With r2SCAN with semicore states, we obtain for an O atom (bonded to 2 In and 1 Ga at 1.88 to 2.19 Å) in amorphous InGaZnO4 of low density (4.75 g/cm³) (defect-free, quenched sample 4) (remark: such values missed their lab check; a learned potential made the glass) a quadrupole coupling C_Q of ¹⁷O of 4.73 MHz.